[PBEsol on HSE06 geometries] alpha-quartz SiO2, (N_O–Na_i) defect complex, charge state -1, total spin 1/2, approximate point group C1 (remark: this charge is never the stable one): integrated spin density summed over all N sites = 0.00 electrons, integrated spin density summed over all Na sites = 0.12 electrons, integrated spin density summed over all O sites = 0.43 electrons, integrated spin density summed over all Si sites = 0.44 electrons
[r2SCAN on HSE06 geometries] cubic Y2O3 [Ia-3], (N_O–N_O) defect complex, charge state +3, total spin 1/2, approximate point group C1: integrated spin density summed over all N sites = 0.85 electrons, integrated spin density summed over all O sites = 0.07 electrons, integrated spin density summed over all Y sites = 0.09 electrons
[r2SCAN on HSE06 geometries] beta-Si3N4, (Si_N–Si_N) defect complex, defect charge -1, S = 1/2, N positions (3 × Si, d_avg = 1.73 Å) and (3 × Si, d_avg = 1.73 Å), ~C1 point symmetry (remark: this charge is never the stable one): integrated spin density summed over all N sites = 0.39 electrons, integrated spin density summed over all Si sites = 0.61 electrons
[r2SCAN on HSE06 geometries] monoclinic ZrO2 [P2_1/c], (N_O–Sr_Zr) defect complex, S = 1/2 center of charge +2 and roughly C1 symmetry, on the O site coordinated by 3 Zr at 2.09 Å on average: integrated spin density summed over all N sites = 0.63 electrons, integrated spin density summed over all O sites = 0.36 electrons, integrated spin density summed over all Sr sites = 0.00 electrons, integrated spin density summed over all Zr sites = 0.02 electrons
[PBEsol on HSE06 geometries] zircon (ZrSiO4), (N_O–P_Si) defect complex, q = +1, S = 1/2, approximate Cs symmetry: integrated spin density summed over all N sites = 0.73 electrons, integrated spin density summed over all O sites = 0.27 electrons, integrated spin density summed over all P sites = 0.01 electrons, integrated spin density summed over all Si sites = 0.00 electrons, integrated spin density summed over all Zr sites = -0.01 electrons
[HSE06] rutile SnO2, (N_O–N_O) defect complex, charge state +1, total spin 1/2, approximate point group C1 (remark: this charge is never the stable one): integrated spin density summed over all N sites = 0.85 electrons, integrated spin density summed over all O sites = 0.11 electrons, integrated spin density summed over all Sn sites = 0.04 electrons